Simulation summary

compound	space group	method	result
ordered Mg0.5Zn0.5BeTe2	I-4, No. 82	r2SCAN+rVV10	volume 26.4 Å³/atom
Fe3GaTe2	P6_3/mmc, No. 194	r2SCAN meta-GGA	shear modulus 17 GPa; Young's modulus 44 GPa
Pt7AuSb16	P-1, No. 2	r2SCAN+rVV10	bulk modulus 116 GPa
BaSrBiScO6	I-4, No. 82	r2SCAN meta-GGA	density 6.68 g/cm³; energy above competing phases 15 meV/atom; cohesive energy 5.38 eV/atom